Computed values

According to BLYP, IrCoLa [Imma, no. 74] (remark: without LO-TO splitting) has a highest phonon wavenumber at q = 0 (without LO–TO splitting) of 179 cm-1.
At the DFT-PBEsol level, Cd$_{3}$CaSe$_{2}$Te$_{2}$ [P3m1, no. 156] (remark: without LO-TO splitting) shows a highest phonon wavenumber at q = 0 (without LO–TO splitting) of 230 cm-1.
According to AM05, CsGeO$_{6}$Br [P312, no. 149] (remark: without LO-TO splitting) has a highest phonon wavenumber at q = 0 (without LO–TO splitting) of 661 cm-1.
At the DFT-PBEsol level, Lu$_{5}$InN$_{6}$ [C2/m, no. 12] (remark: without LO-TO splitting) shows a highest phonon wavenumber at q = 0 (without LO–TO splitting) of 581 cm-1.
At the MACE-MPA-0 (machine-learned potential) level, GaZr$_{6}$N [R-3, no. 148] (remark: without LO-TO splitting) shows a highest phonon wavenumber at q = 0 (without LO–TO splitting) of 457 cm-1.
According to MACE-MPA-0 (machine-learned potential), LaBiGeN2O2 [P3m1] (remark: without LO-TO splitting) has a highest phonon wavenumber at q = 0 (without LO–TO splitting) of 894 cm-1.
At the EAM (force field) level, Al$_{2}$CuCo$_{3}$ [P3m1, no. 156] (remark: doubtful: it relaxed to a cell whose proportions differ from the given one's by over 8%; without LO-TO splitting) shows a highest phonon wavenumber at q = 0 (without LO–TO splitting) of 305 cm-1.
According to DFT-PBEsol, Ni$_{3}$CaSi$_{2}$ [P6/mmm, no. 191] (remark: without LO-TO splitting) has a highest phonon wavenumber at q = 0 (without LO–TO splitting) of 409 cm-1.
At the DFT-PBEsol level, BaBiN3 [Pm-3m] (remark: without LO-TO splitting) shows a highest phonon wavenumber at q = 0 (without LO–TO splitting) of 562 cm-1.
At the DFT-PBEsol level, V$_{8}$Ge [I4/mmm, no. 139] (remark: without LO-TO splitting) shows a highest phonon wavenumber at q = 0 (without LO–TO splitting) of 305 cm-1.
According to PET-OMat-S (machine-learned potential), Zn$_{2}$Au$_{2}$Pb$_{3}$P$_{4}$ [P-3m1, no. 164] (remark: without LO-TO splitting) has a highest phonon wavenumber at q = 0 (without LO–TO splitting) of 246 cm-1.
At the MACE-MPA-0 (machine-learned potential) level, BiIrCa$_{2}$O$_{6}$ [R-3, no. 148] (remark: without LO-TO splitting) shows a highest phonon wavenumber at q = 0 (without LO–TO splitting) of 563 cm-1.
At the DFT-HSE06 level, Hf2Mn2N [Cmmm] (remark: doubtful; without LO-TO splitting) shows a highest phonon wavenumber at q = 0 (without LO–TO splitting) of 509 cm-1.
At the PET-OMat-S (machine-learned potential) level, GaZnCd$_{4}$N$_{2}$ [P-6m2, no. 187] (remark: without LO-TO splitting) shows a highest phonon wavenumber at q = 0 (without LO–TO splitting) of 327 cm-1.
At the PET-OMAD-S (machine-learned potential) level, InSb$_{4}$Al$_{2}$N$_{7}$ [R3m, no. 160] (remark: without LO-TO splitting) shows a highest phonon wavenumber at q = 0 (without LO–TO splitting) of 689 cm-1.
At the MACE-MPA-0 (machine-learned potential) level, Sn$_{2}$CuNiPd$_{4}$ [Pmmm, no. 47] (shear strain of +1.5% between the [010] and [001] directions) (remark: without LO-TO splitting) shows a highest phonon wavenumber at q = 0 (without LO–TO splitting) of 193 cm-1.
At the PET-OMat-S (machine-learned potential) level, AlCu$_{5}$Ni$_{6}$ [Immm, no. 71] (remark: without LO-TO splitting) shows a highest phonon wavenumber at q = 0 (without LO–TO splitting) of 323 cm-1.
According to DFT (LDA), RuNb$_{2}$ [I4/mmm, no. 139] (remark: without LO-TO splitting) has a highest phonon wavenumber at q = 0 (without LO–TO splitting) of 254 cm-1.
At the PET-OMat-S (machine-learned potential) level, Cu$_{7}$Rh [P2/m, no. 10] (remark: without LO-TO splitting) shows a highest phonon wavenumber at q = 0 (without LO–TO splitting) of 268 cm-1.
At the PET-OMat-S (machine-learned potential) level, Ga$_{5}$AlCu$_{2}$Gd$_{2}$ [Amm2, no. 38] (remark: without LO-TO splitting) shows a highest phonon wavenumber at q = 0 (without LO–TO splitting) of 348 cm-1.
According to DFT-PBEsol, AuIF$_{6}$ [Immm, no. 71] (remark: without LO-TO splitting) has a highest phonon wavenumber at q = 0 (without LO–TO splitting) of 441 cm-1.
At the PET-OMat-S (machine-learned potential) level, CuBa$_{2}$LiP$_{2}$ [P-6m2, no. 187] (remark: without LO-TO splitting) shows a highest phonon wavenumber at q = 0 (without LO–TO splitting) of 396 cm-1.
At the MACE-MPA-0 (machine-learned potential) level, Sn$_{2}$Ge$_{3}$C [P3m1, no. 156] (remark: without LO-TO splitting) shows a highest phonon wavenumber at q = 0 (without LO–TO splitting) of 463 cm-1.
According to PET-OMat-S (machine-learned potential), Pd$_{2}$IrLa$_{3}$Mg$_{3}$ [P-62m, no. 189] (remark: without LO-TO splitting) has a highest phonon wavenumber at q = 0 (without LO–TO splitting) of 268 cm-1.
According to MACE-MPA-0 (machine-learned potential), ordered Rb$_{0.5}$Li$_{0.5}$O$_{3}$ [C2/m, no. 12] (remark: doubtful: it relaxed to a cell whose proportions differ from the given one's by over 8%; without LO-TO splitting) has a highest phonon wavenumber at q = 0 (without LO–TO splitting) of 1277 cm-1.
According to SevenNet-l3i5 (machine-learned potential), ZrCr4Co [P4/mmm] (remark: without LO-TO splitting) has a highest phonon wavenumber at q = 0 (without LO–TO splitting) of 339 cm-1.
At the DFT-HSE06 level, ZrPo [P6$_{3}$/mmc, no. 194] (under uniaxial strain of +0.5% in the [1-100] direction) (remark: without LO-TO splitting) shows a highest phonon wavenumber at q = 0 (without LO–TO splitting) of 178 cm-1.
According to MACE-MPA-0 (machine-learned potential), Cs2ThBr6 [Fm-3m] (remark: without LO-TO splitting) has a highest phonon wavenumber at q = 0 (without LO–TO splitting) of 185 cm-1.
According to DFT-HSE06, ZnCoNb$_{2}$ [P4/mmm, no. 123] (remark: without LO-TO splitting) has a highest phonon wavenumber at q = 0 (without LO–TO splitting) of 252 cm-1.
According to EAM (force field), NiCo$_{5}$Al$_{2}$ [I4/mmm, no. 139] (remark: without LO-TO splitting) has a highest phonon wavenumber at q = 0 (without LO–TO splitting) of 343 cm-1.
At the PET-OMat-S+D3(BJ) (machine-learned potential) level, C$_{14}$H$_{14}$N$_{4}$O$_{6}$ [P-1, no. 2] (external pressure of 3 GPa) (remark: without LO-TO splitting) shows a highest phonon wavenumber at q = 0 (without LO–TO splitting) of 3357 cm-1.
According to SevenNet-l3i5 (machine-learned potential), Al$_{3}$PtRu$_{2}$ [P4/mmm, no. 123] (remark: without LO-TO splitting) has a highest phonon wavenumber at q = 0 (without LO–TO splitting) of 391 cm-1.